[PBEsol ΔSCF on r²SCAN+rVV10 geometries] clean amorphous InGaZnO4 surface, surface Zn atom (bonded to 4 O; 1.7 Å below the adsorbate-free surface's top heavy atom) beside reacted ZnMe2 (split into CH3Zn (on O) and CH3 (on In)), areal coverage of 0.86 per square nanometer (remark: its lab check passed, but had no case like this; one small patch, and a learned potential made the glass; its calibration, in a metal, may not carry over; other products may be lower): Zn 2p3/2 XPS binding energy referred to the vacuum level of the surface before adsorption and calibrated to a single measured peak = 1027.41 eV
[ωB97M-V//r²SCAN+rVV10] α-cristobalite SiO2(101) with 4.9 single silanols per nm², reaction O-SiMe3* + Hf(NEtMe)4 → O-Hf(NEtMe)3* + SiMe3(NEtMe) (inhibitor's displacement; following O-H* + SiMe3(NMe2) → O-SiMe3* + HNMe2; the grafted Si is bonded to one O of the surface), 1.63 nm² cell (remark: not checked against measurements; includes a rearrangement after desorption; other bonds change too): E_des of the gaseous product = -0.99 eV
[ωB97M-V with measured sublimation enthalpies] MoCl4/HI process for Mo, MoCl4(g) + 4 HI(g) → Mo(s) + 2 I2(g) + 4 HCl(g) (remark: this method missed its lab check): ΔHr at 298 K = -0.20 eV
[HISS] monoclinic HfO2 (P2_1/c), Sr_Hf, total magnetic moment 2 μB for q = +2 and 1 μB for q = +1, metastable configuration at q = +1 (remark: such values missed their lab check): E(q = +2, Req of q = +1) − E(q = +2, Req of q = +2) = 1.37 eV, SHR in charge state +2, from the geometry of charge state +1 = 38, accepting-mode phonon energy ħΩ for charge state +2, along the +2/+1 configuration coordinate = 31 meV, E(q = +1, Req of q = +2) − E(q = +1, Req of q = +1) = 1.50 eV, SHR in charge state +1, from the geometry of charge state +2 = 40, accepting-mode phonon energy ħΩ for charge state +1, along the +2/+1 configuration coordinate = 33 meV